First-principles data

Crystal, Symmetry, Method, Remark, Result
orthorhombic NaLiSe, "Pnma, No. 62", r2SCAN, -, electron effective mass along c 0.26 mₑ; electron mass parallel to the a-axis 0.27 mₑ; electron effective mass along the b axis 0.28 mₑ
triclinic C14H14N2NiO5S2, "P-1, No. 2", r²SCAN+rVV10, -, effective electron mass at 26° to the [1−10] direction 10 mₑ; effective electron mass at 13° to the [110] direction 30 mₑ
ReTe2, P-1, r²SCAN+rVV10 shifted to the HSE06 gap, -, refractive index n (λ → ∞) 3.73; high-frequency relative permittivity 13.9; refractive index at 589 nm 4.69; Δn (long-wavelength limit) 0.659; refractive-index anisotropy at 589 nm 1.420; direct optical absorption onset E_onset at 1 μm⁻¹ 1.29 eV
monoclinic KAuH2F8, "C2/m, No. 12", HSE06, -, calculated band gap Eg 4.38 eV
Li3ScU2Se6, C2/m, r2SCAN, -, volume per atom 23.3 Å³/atom
tetragonal Fr2UTe4, "I4/mmm, No. 139", r²SCAN+rVV10, -, calculated band gap Eg 0.00 eV
monoclinic Ba4Sn2O, "P21/m, No. 11", r2SCAN, elastically unstable, calculated density 4.83 g/cm³
tetragonal BaSrZn2F8, "I-4, No. 82", r2SCAN, -, elastic stiffness C16 11.1 GPa